[DFT (r2SCAN)] Ti3Pd2 (space group P4/mmm, No. 123), (101) surface, 8.4 Å film: total magnetic moment per atom = 0.47 μ_B/atom
[hybrid DFT (HSE06)] GdPdSb2 (space group P4/nmm, No. 129), (100) surface, 8.8 Å film: total magnetic moment per atom = 1.85 μ_B/atom
[DFT (PBEsol)] CrMn2Ni5 (space group I4/mmm) (remark: doubtful): total magnetic moment per atom = 0.66 μ_B/atom
[DFT (r2SCAN)] TiPd4Ni3Ge4 (space group P-42m, No. 111), (001) surface, 6.4 Å film: total magnetic moment per atom = 0.04 μ_B/atom